DFT results

Cu(100) (clean surface), surface Cu atom (bonded to 8 Cu, and to O of the adsorbate; level with the adsorbate-free surface's top heavy atom; one of 4 alike) beside the adsorbed product of the step H2O → OH* + H* (H2O dissociates at a bond to H), coverage 0.99 × 10¹⁴ cm⁻²; r2SCAN ΔSCF on r2SCAN+rVV10 geometries (remark: the product may have lower forms); Cu 2p3/2 core-level binding energy relative to E_F (calibrated against one experimental peak) 932.39 eV; Cu 2p3/2 core-level shift with respect to the substrate line -0.42 eV; initial-state contribution to the Cu 2p3/2 core-level shift relative to the substrate peak -0.68 eV; final-state component of the Cu 2p3/2 CLS (referenced to the substrate line) 0.26 eV